compound & case & theory & remark & result \\
\hline
HF2⁻ attack on a SiF3-OSiH3 cluster representing SiO2 with Si–O bond rupture in aqueous medium & associative path, 1 extra explicit water, 1 M etchant & PBE0-D3(BJ)/SMD//B3LYP-D4 & this method missed its lab check; with so few waters the separated reactants lie too high, so the etchant seems too reactive & free energy of intermediate 1 (adduct) at 25 °C with respect to the separated reactants -17.4 kJ/mol; Gibbs energy at 25 °C of the second transition state, where the silicon–oxygen bond forms, referenced to infinitely separated reactants 8.8 kJ/mol; relative Gibbs energy of the adduct INT2 (25 °C, separated reactants as zero) 0.5 kJ/mol; Gibbs energy ΔG at 25 °C of the third TS referenced to the separated reactants (Si–O bond rupture accompanied by 2 hydrogen transfers) 15.2 kJ/mol; product-complex free energy at 25 °C, referenced to the free reactants -21.4 kJ/mol \\
wet-etch step in which aqueous HF2⁻ and NH4⁺ together break the W-O bond of the WO3 model WO2(OH)-OWO2OH & with 3 extra waters treated explicitly, 1 mol L⁻¹ preassembled etchant, metal first coordinates the incoming group & ωB97M-V/SMD//B3LYP-D4 & this method missed its lab check; includes the metal's uptake of water; the metal may hold too few waters; forms with a further bridge, which can be much lower, were left out & G(first intermediate) − G(separated reactants) at 25 °C (intermediate with the bond intact and a new non-water group on the metal) -72.9 kJ/mol; relative Gibbs energy of TS2 (W-F formation and H transfer, 25 °C, separated reactants = 0) -48.3 kJ/mol; G_rel of intermediate 2 after coordination of a new non-water ligand to the metal and before bond cleavage (25 °C, reference: separated reactants) -106.6 kJ/mol; product-complex free energy at 25 °C, referenced to the free reactants -71.3 kJ/mol \\
wet-etch step in which aqueous F⁻ breaks the Si-O bond of the SiO2 cluster model SiF3-OSiH3 & 2 extra explicit H2O, [etchant] = 1 M, associative pathway & LC-ωPBE-D3(BJ)/SMD//B3LYP-D4 & this method missed its lab check & free energy of intermediate 1 (adduct) at 25 °C with respect to the separated reactants -39.9 kJ/mol; Gibbs energy at 25 °C of the second transition state, where the silicon–oxygen bond forms, referenced to infinitely separated reactants -19.9 kJ/mol; relative Gibbs energy of the adduct INT2 (25 °C, separated reactants as zero) -28.0 kJ/mol; ΔG(separated reactants → TS3) at 25 °C with 2 H transfers in TS3 3.9 kJ/mol; relative free energy ΔG of the adduct INT3 at 25 °C with the separated reactants as reference -9.1 kJ/mol; free energy of the Si–O bond-breaking transition state TS4 relative to the isolated reactants at 25 °C -6.1 kJ/mol \\
hydrolytic Si–N scission mediated by aqueous H3PO4 in a Si(NHSiH3)F2-NHSiH3 cluster representing silicon nitride & 3 extra explicit H2O, [etchant] = 1 M, associative pathway & PBE0-D3(BJ)/SMD//B3LYP-D4 & this method missed its lab check & free energy of intermediate 1 (adduct) at 25 °C with respect to the separated reactants 20.9 kJ/mol \\